Calculated properties

Q: What does r2SCAN+rVV10 give for diamond(100)-(2×1), with one H on each dimer atom, after replacing 11.9 H per nm² by Br (1.01 nm² supercell) (remark: a rebuilt layer, which a real surface needn't reach; from a provisional projection)?
A: The pre-modification mean ICOHP of the C-C back bonds that survive, at surface C that becomes bonded to 1 added Br is -11.08 eV and the back-bond strength as mean ICOHP after modification, intact C–C bonds of surface C bonded to 1 added Br is -10.71 eV.

Task: estimate the r2SCAN+rVV10 result for 4H-SiC(000-1) with one H on each top C atom, after adsorbing 4.1 HF per nm² (0.98 nm² supercell) (remark: a rebuilt layer, which a real surface needn't reach; from a provisional projection; on the hexagonally stacked one of this polytype's two terraces).
Answer: back-bond strength as mean ICOHP before modification, Si–C bonds that stay intact at surface Si bonding to 1 added F -7.27 eV and bond-averaged ICOHP for intact back bonds from surface Si with 1 added F to neighboring C, after modification -7.45 eV